polar orthorhombic (Pca21) HfO2 with Yb on 12.5% of the cation sites and compensating vacancies on 3.12% of the O sites, stress-free, one quasi-random Hf28Yb4O62 cell
functional: r²SCAN+rVV10
effective coordination number of Yb: 6.7
mean bond length of Yb: 2.259 Å
effective coordination number of Hf: 6.5
mean bond length of Hf: 2.123 Å
effective coordination number of O: 3.4
mean bond length of O: 2.135 Å